DFT results

r²SCAN run on C1 Mn2 Pa1 Si2 (P4/mmm) finished: interband part of Im ε(ω) at a photon energy of 3 eV = 14, interband part of Im ε(ω) at a photon energy of 5 eV = 10
r²SCAN run on As1 Rh2 Sb1 (Pmn2₁) finished: interband part of Im ε(ω) at a photon energy of 0.5 eV = 40, interband part of Im ε(ω) at a photon energy of 0.75 eV = 30, interband part of Im ε(ω) at a photon energy of 1 eV = 20, interband part of Im ε(ω) at a photon energy of 1.25 eV = 23, interband part of Im ε(ω) at a photon energy of 1.5 eV = 20, interband part of Im ε(ω) at a photon energy of 2 eV = 22
r²SCAN run on LaMoN3 (P4mm) finished: interband part of Im ε(ω) at a photon energy of 0.5 eV = 4.3, interband part of Im ε(ω) at a photon energy of 0.75 eV = 4.5, interband part of Im ε(ω) at a photon energy of 1 eV = 5.3, interband part of Im ε(ω) at a photon energy of 1.25 eV = 5.0, interband part of Im ε(ω) at a photon energy of 1.5 eV = 3.9, interband part of Im ε(ω) at a photon energy of 2 eV = 3.4
r²SCAN run on Ag4InBi (F-43m) finished: interband part of Im ε(ω) at a photon energy of 0.5 eV = 108, interband part of Im ε(ω) at a photon energy of 0.75 eV = 73, interband part of Im ε(ω) at a photon energy of 1 eV = 36, interband part of Im ε(ω) at a photon energy of 1.25 eV = 23, interband part of Im ε(ω) at a photon energy of 1.5 eV = 18, interband part of Im ε(ω) at a photon energy of 2 eV = 22